{"compound": "SnSi3", "space_group": "P-3m1", "method": "RPBE", "remark": "without LO-TO splitting", "highest Γ-point phonon frequency [1/cm]": 464}
{"compound": "cubic lanthanum dihydride", "system": "under uniaxial strain of +1.5% in the [001] direction, other dimensions fixed", "method": "PET-OMAD-S (machine-learned potential)", "remark": "without LO-TO splitting", "highest Γ-point phonon frequency [1/cm]": 768}
{"compound": "In3PAs2", "space_group": "I-4m2", "method": "LAK", "remark": "without LO-TO splitting", "highest Γ-point phonon frequency [1/cm]": 303}
{"compound": "hexagonal rhenium diboride", "system": "+2% axial strain in the [1-100] direction", "method": "PET-OMat-S (machine-learned potential)", "remark": "without LO-TO splitting", "highest Γ-point phonon frequency [1/cm]": 766}
{"compound": "ZrSnSe4", "system": "sheet, -2.4% biaxial strain in its plane", "method": "PET-OMat-S (machine-learned potential)", "remark": "without LO-TO splitting", "highest Γ-point phonon frequency [1/cm]": 258}
{"compound": "Hf3Zr2C4N", "space_group": "Cm", "method": "PET-OMat-S (machine-learned potential)", "remark": "without LO-TO splitting", "highest Γ-point phonon frequency [1/cm]": 642}
{"compound": "NiHfO3", "space_group": "R-3", "method": "PET-OMat-S (machine-learned potential)", "remark": "without LO-TO splitting", "highest Γ-point phonon frequency [1/cm]": 654}
{"compound": "Ag1 Pt7", "space_group": "Fm-3m", "method": "PBEsol", "remark": "without LO-TO splitting", "highest Γ-point phonon frequency [1/cm]": 218}
{"compound": "NiSi2", "space_group": "Fm-3m", "system": "+1.5% biaxial strain in the (001) plane", "method": "PBE", "remark": "without LO-TO splitting", "highest Γ-point phonon frequency [1/cm]": 333}
{"compound": "As6 B1 Ga1 In4", "space_group": "Cm", "method": "PET-OMAD-S (machine-learned potential)", "remark": "without LO-TO splitting", "highest Γ-point phonon frequency [1/cm]": 525}
{"compound": "Hf1 N3 Zr2", "space_group": "C2/m", "method": "SevenNet-0 (machine-learned potential)", "remark": "without LO-TO splitting", "highest Γ-point phonon frequency [1/cm]": 475}
{"compound": "Ag1 Au1 Te1", "space_group": "Cmcm", "system": "-1.5% axial strain in the [001] direction", "method": "PBEsol", "remark": "without LO-TO splitting", "highest Γ-point phonon frequency [1/cm]": 190}
{"compound": "Mo3 Ru5", "space_group": "R32", "method": "PET-OMat-S (machine-learned potential)", "remark": "without LO-TO splitting", "highest Γ-point phonon frequency [1/cm]": 261}
{"compound": "B2Al3P2As3", "space_group": "Imm2", "method": "PBEsol", "remark": "without LO-TO splitting", "highest Γ-point phonon frequency [1/cm]": 629}
{"compound": "Ca1 Hf2 O6 Sr1", "space_group": "P4/mmm", "method": "PBE", "remark": "without LO-TO splitting", "highest Γ-point phonon frequency [1/cm]": 828}
{"compound": "B2NSb", "space_group": "P-6m2", "method": "LDA", "remark": "without LO-TO splitting", "highest Γ-point phonon frequency [1/cm]": 1087}